With PET-OMat-S (machine-learned potential), we obtain for MnPt₂Ni₉ in P4/mmm, tetragonal a formation energy per atom of -0.1 eV atom⁻¹.
Calculations on Si₂Bi₂O in I4/mmm, tetragonal with MACE-MPA-0 (machine-learned potential) yield a formation energy per atom of -0.3 eV atom⁻¹.